compound & space group & theory & alloy formation enthalpy from the I41/amd parent compounds LaVO4 and LaTaO4 [meV per atom] \\
\hline
lanthanum tantalum vanadium oxide La2TaVO8 & I-4m2 & vdW-DF-cx & 2.814 \\